First-principles data

| crystal | space group | functional | result |
|---|---|---|---|
| triclinic Ba2 Mg1 Mo4 O28 P8 | #1 | r2SCAN+U | distance to the next valence band of its spin 0.71 eV; distance to the valence top of the other spin 0.27 eV |
| tetragonal BaCoCm₂S₅ | #140 | r2SCAN | distance to the next valence band of its spin 0.15 eV |
| CsCmTe4 | P4/nbm | r2SCAN+rVV10 | distance to the next valence band of its spin 0.56 eV |
| LaCe3O4Br4 | Amm2 | r2SCAN+rVV10 | distance to the next valence band of its spin 0.00 eV; distance to the valence top of the other spin 2.96 eV |
| Cs2NaMnF6 | C2/m | r2SCAN+U | distance to the next valence band of its spin 0.20 eV; distance to the valence top of the other spin 2.06 eV |
| FeAl2(PO4)3 | P1 | r2SCAN+U | distance to the next valence band of its spin 0.01 eV |
| triclinic Ni1 O10 Te2 V2 | #2 | r2SCAN+U | distance to the next valence band of its spin 0.23 eV |
| monoclinic O5 Pu1 Y1 | #15 | r2SCAN | distance to the next valence band of its spin 0.00 eV |
| rhombohedral La3 Rb3 Se8 U1 | #166 | r2SCAN+rVV10 | distance to the next valence band of its spin 0.03 eV |
| Na2AgRuF8 | Cmmm | r2SCAN | distance to the next valence band of its spin 0.52 eV |
| rhombohedral O8 Ru1 S2 Tl1 | #148 | r2SCAN | distance to the next valence band of its spin 0.01 eV |
| MgCoF6 | R-3 | r2SCAN+U | distance to the next valence band of its spin 0.01 eV |
| monoclinic Cu1 Mg1 O6 Si2 | #15 | r2SCAN | distance to the next valence band of its spin 0.00 eV |
| monoclinic O4 Ta1 V1 | #13 | r2SCAN+U | distance to the next valence band of its spin 0.00 eV |
| tetragonal As1 Li2 N1 Pu1 | #140 | r2SCAN | distance to the next valence band of its spin 0.03 eV |
| KAgPuSe3 | Cmcm | r2SCAN+rVV10 | distance to the next valence band of its spin 0.16 eV |
| triclinic Cd2 Cu1 O8 V2 | #2 | r2SCAN | distance to the next valence band of its spin 0.47 eV |
| tetragonal Ge1 Mn1 Sr1 | #129 | r2SCAN | distance to the next valence band of its spin 0.00 eV |
| cubic manganese hexafluorozirconate | - | r2SCAN+U | distance to the next valence band of its spin 0.00 eV |
| trigonal Li2 N2 Np1 | #164 | r2SCAN | distance to the next valence band of its spin 0.00 eV |
| cubic Cr4 In1 Ni1 Se8 | #216 | r2SCAN | distance to the next valence band of its spin 0.00 eV |
| Cs2NaNpF6 | Fm-3m | r2SCAN | distance to the next valence band of its spin 0.00 eV |
| tetragonal Ca3 Cr2 O7 | #139 | r2SCAN+U | distance to the next valence band of its spin 0.07 eV |
| orthorhombic F5 Fr1 Pd2 | #74 | r2SCAN | distance to the next valence band of its spin 0.50 eV |